DFT results

Calculations on LiCuS (space group Pnma, #62) with r²SCANh yield a magnetization M of 0.00 Bohr magnetons per atom.
Calculations on CsYSe2 (space group P63/mmc, #194) with DFT (PBE) yield a magnetization M of 0.00 Bohr magnetons per atom.